ωB97M-V/C-PCM//B3LYP-D4 with no outer waters and a literature proton hydration energy gives the aqueous equilibrium [Y(C6H5O2)(H2O)6]²⁺ + H2O ⇌ [Y(C6H4O2)(H2O)7]⁺ + H⁺ (ligand, in any protonation state: catecholate) (remark: the same calculation in ωB97M-V/SMD missed its lab check) an acid dissociation exponent at 25 °C of 2.1.
GGA-PBEsol gives the band of the antisymmetric C-H stretch of CH3 bonded to N (2 modes per cell) at the reacting site after the step O-HfCl3* + Me2NNH2 → O-HfCl2(NHNMe2)* + HCl (earlier: HfCl4 binds at O-H and loses Cl as HCl) on (101) surface of α-cristobalite SiO₂ with 4.9 Q³ silanols/nm² (lateral cell size 1.6 nm²) (remark: such values missed their lab check in r2SCAN+rVV10; the product may have lower forms) an intensity-weighted mean harmonic frequency of 3073 cm^-1.
DD-PBE0 on r2SCAN geometries gives an extra Ag atom in amorphous InGaZnO4 (charge +2, mean over cells) (remark: not checked against measurements; a learned potential made the glass) an overall barrier to travel 10 Å from the most stable position of 2.60 eV.
GGA-PBEsol gives diffusion of the pair of substitutional B and a vacancy on Si sites along the coincidence interface of tetragonal MoSi2(110) with N-terminated TiN(111) (matched at 4:9 surface cells, rotated by 0.1°, TiN strained by 0.9% and 0.6%) (remark: the same calculation in r2SCAN missed its lab check; an idealized interface) a diffusion barrier along [1̄11] of 1.79 eV, a migration barrier in the plane, perpendicular to [1̄11] of 1.79 eV, a minimum migration barrier over directions, relative to the bulk value of 1.18 eV and a migration barrier in the easiest direction minus the bulk's, plus the segregation energy of -0.42 eV.
r2SCAN + transition-state theory with a kT/h prefactor predicts that a regular Si-O bond near the interface of monoclinic HfO2(001) on amorphous SiO2 (0.6 Å into the amorphous SiO2 from interface 1, total charge 0, reaction: Si-O + HCl → Si-Cl + H-O) (remark: one path at one site in one model; the bonds that change differ from those named; an end point may not be fully relaxed; not checked against measurements) has a log10(k_f/s⁻¹) with zero-point energy correction at 125 °C of -12.0, a log10(k_f/s⁻¹) with zero-point energy correction at 400 °C of -1.6, a log10 k_−1 (k_−1 in s⁻¹, reverse step, ZPE-corrected) at 125 °C of 6.1 and a log10 k_−1 (k_−1 in s⁻¹, reverse step, ZPE-corrected) at 400 °C of 9.1.
HSE06+D3(BJ)//r2SCAN+rVV10 predicts that a 4-atom Ni nanocluster on a bare rutile TiO₂(110) support (unreacted with the surface) (remark: the same calculation in r2SCAN+rVV10 missed its lab check; the program warned about an electronic state; depends on the slab's thickness) has an energy of the heaped or upright form relative to the flat-lying form of -0.09 eV.
HSE06 gives missing O atom with N added, near the boundary of amorphous HfO₂ on amorphous In₃GaZn₂O₈ (a-In₃GaZn₂O₈ side of interface 1, d = 6.4 Å) (remark: one site in one model; the defect moves or rebonds away from this site; its depth differs with its charge; this method missed its lab check) an isotropic part of the 14N hyperfine tensor at the atom with the largest spin, charge state +4 of 44.5 MHz.
PBEsol ΔSCF on r2SCAN+rVV10 geometries gives a surface O atom (bonded to 2 Zn, and to Al of the adsorbate; 1.6 Å below the adsorbate-free surface's top heavy atom) beside reacted AlCl3 (split into AlCl2 (on F and O) and Cl (on Zn)) on fluorinated ZnO(101̄0) (wurtzite) with F at 11.9 per nm² (at a coverage of 0.75/nm²) (remark: its lab check passed, but had no case like this; the surface is metastable, as it has a lower form; other products may be lower) an E_B(O 1s) (adsorbate-free surface E_vac = 0, calibrated to one experimental line) of 537.54 eV and a ΔE_B(O 1s) relative to the substrate line of 0.34 eV.